Calculated properties

* Hf3Zr2WN6 [P3m1]: r²SCAN D<sub>calc</sub> 11.89 g/cm³, nearest-neighbor distance averaged over all atoms 2.225 Å, lattice parameter a 3.101 Å, lattice parameter c 16.54 Å, average distance from the W site to its 6 nearest neighbors 2.193 Å
* TaAuGa2 [P4/mmm]: PET-OMat-S (machine-learned potential) formation enthalpy -0.16 eV per atom